| formula | system | method | remark | result |
|---|---|---|---|---|
| freestanding ZrO<sub>2</sub> membrane with (-101) faces and 8 cation layers, derived from the monoclinic P21/c polymorph | pristine surfaces, ε<sub>biaxial</sub> = -3% | r2SCAN+rVV10 | not checked against measurements | mean bond length of O bound to 2 cations (at the surface) 2.02 Å; mean Bader charge of O bound to 2 cations (at the surface) -1.25 e; mean bond length of O bound to 3 cations (at the surface) 2.11 Å; mean Bader charge of O bound to 3 cations (at the surface) -1.32 e |
| free-standing (010) slab of antipolar orthorhombic (Pbca) HfO<sub>2</sub> with 2 cation layers | indices defined for lattice constants 10.0, 5.2, 5.0 Å, nothing adsorbed | r2SCAN+rVV10 | not checked against measurements; the film left that phase as it relaxed, and what it became depends on the search | mean bond length of O bound to 2 cations (at the surface) 1.95 Å; mean Bader charge of O bound to 2 cations (at the surface) -1.20 e; mean bond length of O bound to 4 cations (at the surface) 2.17 Å; mean Bader charge of O bound to 4 cations (at the surface) -1.35 e |
| a free-standing (100) film of 8 cation layers cut from monoclinic (P21/c) Hf0.5Zr0.5O2 | Hf and Zr in alternate planes, bare | r2SCAN+rVV10 | not checked against measurements | mean bond length of O bound to 2 cations (at the surface) 1.97 Å; mean Bader charge of O bound to 2 cations (at the surface) -1.21 e; mean bond length of O bound to 4 cations (at the surface) 2.24 Å; mean Bader charge of O bound to 4 cations (at the surface) -1.38 e |
| freestanding GeO<sub>2</sub> thin film with (001) surfaces and 8 cation layers derived from the orthorhombic α-PbO<sub>2</sub>-type structure (Pbcn) | indices defined for lattice constants 4.3, 5.3, 4.8 Å, nothing adsorbed | r2SCAN+rVV10 | not checked against measurements | mean bond length of O bound to 2 cations (at the surface) 1.80 Å; mean Bader charge of O bound to 2 cations (at the surface) -1.21 e |